First-principles data

Calculations on N at a vacancy of Ni near Ni on Al's site in Ni$_2$Al$_3$ (P$\bar{3}$m1) (replacing one 2d Al atom) with r2SCAN (remark: not checked against measurements) yield a formation energy relative to that of interstitial N next to a vacancy of Al, vacancy on the 2d Al site of -0.63 eV.